When an O vacancy (charge +2; 5.6 Å into the amorphous Hf0.5Zr0.5O2 from the interface; nearest its centre are Zr at 2.0 Å, O at 2.1 Å and O at 2.1 Å) in a stack of amorphous SiO₂ with an amorphous Hf₀.₅Zr₀.₅O₂ overlayer is calculated with PBEsol on HSE06 geometries (remark: atoms' shifts narrowly missed their lab check; one small model of the interface; includes a wider rearrangement of the stack), the initial-state Zr 3d XPS shift produced by the defect at a single atomic site 2.7 Å from its center is -0.01 eV, the defect-induced initial-state O 1s binding-energy shift for one atom 2.9 Å from the defect center (lower-valued of 2 site types at that distance) is 0.10 eV, the initial-state ΔBE(O 1s) due to the defect (single atom, higher ΔBE of 2 site types 2.9 Å from defect center) is 0.57 eV, the defect-induced initial-state O 1s binding-energy shift for one atom 3.1 Å from the defect center (lower-valued of 2 site types at that distance) is 0.10 eV, the initial-state ΔBE(O 1s) due to the defect (single atom, higher ΔBE of 2 site types 3.1 Å from defect center) is 0.24 eV and the initial-state O 1s XPS shift produced by the defect at a single atomic site 3.3 Å from its center is 0.19 eV.